crystal  case  theory  result
substitutional Ti on the Ru site at the Σ5(310)[001] symmetric tilt grain boundary of CsCl-type RuAl  3.55 solute atoms/nm²  r²SCAN  smallest distance between an titanium atom and any ruthenium atom 2.44 angstrom; smallest distance between an titanium atom and any aluminum atom 2.66 angstrom; minimum Ti-Ti distance 2.98 angstrom; additional expansion perpendicular to the boundary plane vs. the clean boundary 0.10 angstrom
Ti at the (11-21)[1-100] symmetric tilt grain boundary in hcp Ru  substitutional (Ru replaced), solute loading 2.39 atoms per nm²  r²SCAN  smallest distance between an titanium atom and any ruthenium atom 2.50 angstrom; Bader partial charge on the Ti solute 1.45 e; additional expansion perpendicular to the boundary plane vs. the clean boundary 0.01 angstrom